monoclinic RuSbS (P21/c), (11-1)-oriented surface / r²SCAN+rVV10 / surface energy γ: 1.51 J/m²